TaWSe4 (P-6m2), (0001) biaxial strain, ε = +0.5%
functional: PBE+D3(BJ)
a: 3.380 Å
c-axis length: 12.51 Å
ρ: 9.134 g/cm^3
average nearest-neighbor distance ⟨d_NN⟩: 2.569 Å
shortest Ta–neighbor distance in the first coordination shell: 2.585 Å
maximum first-shell bond length around tantalum: 2.585 Å
lab value: unstrained W0.50Ta0.50Se2 (alloy, CdCl2 type, R-3m): density = 8.999 g/cm³ (powder, X-ray density)

Ta4BC (P4/nbm)
functional: DFT (r2SCAN)
ρ: 15.63 g/cm^3
average nearest-neighbor distance ⟨d_NN⟩: 2.439 Å
a: 5.672 Å
c-axis length: 4.932 Å

Sr2TiMoO6 (I4/m)
functional: DFT-PBE
a: 5.615 Å
c-axis length: 7.946 Å
ρ: 5.501 g/cm^3
average nearest-neighbor distance ⟨d_NN⟩: 2.142 Å
shortest Sr–neighbor distance in the first coordination shell: 2.766 Å
maximum first-shell bond length around strontium: 2.852 Å

zinc-blende ZnSe, (110) biaxial strain, ε = -0.75%
functional: DFT-PBEsol
min. optical phonon freq. at Γ (imag. as negative): 212.0 cm^-1